a-InGaZnO4 (cooling rate 270 K/ps), In atom (bonded to 4 O; to 5 O without the defect; 2.45 Å from the defect) at an O vacancy (charge +2; the missing O was bonded to 2 In and 1 Ga; nearest metals Ga at 2.1 Å, In at 2.4 Å, In at 2.8 Å, Ga at 3.5 Å and In at 3.8 Å); LAK on r2SCAN geometries (remark: such values missed their lab check, which had only other elements; a learned potential made the glass; includes a lasting rearrangement of the glass; the sign means little, as η is near 1); ¹¹⁵In nuclear quadrupole coupling constant (C_Q): 427 MHz